Crystal  Space group  System  Functional  Remark  Result  experiment
RhNiF<sub>6</sub>  P312  -  HSE06  doubtful  calculated largest gap near E<sub>F</sub> 1.858 eV  -
Zr3S2Se4  -  Sb substituting for Se (site 1 of 2) in a sheet, 1 in 12  TASK  -  calculated largest gap near E<sub>F</sub> 0.686 eV; calculated HOMO-LUMO energy gap ΔE<sub>HL</sub> 0.000 eV  -
Hg<sub>3</sub>Cd<sub>4</sub>S<sub>6</sub>Se  P1  -  r2SCANh  -  calculated largest gap near E<sub>F</sub> 1.051 eV; calculated HOMO-LUMO energy gap ΔE<sub>HL</sub> 1.051 eV  -
TiS<sub>3</sub>  P2<sub>1</sub>/m  substitutional Bi on the S site (site 2 of 3), 1 in 24  HSE06+D3(BJ)  -  calculated largest gap near E<sub>F</sub> 0.304 eV; calculated HOMO-LUMO energy gap ΔE<sub>HL</sub> 0.304 eV; cell spin magnetic moment 1 Bohr magnetons; largest single-site spin moment (m<sub>max</sub>) 0.326 Bohr magnetons  undoped TiS3 (P21/m): band gap 1.3 eV